Simulation summary

BaPbO3 (Imma), neutral O vacancy (5-fold site), 30-atom cell, from the pure elements | SevenNet-l3i5 (machine-learned potential) | formation energy E_f 1.2 eV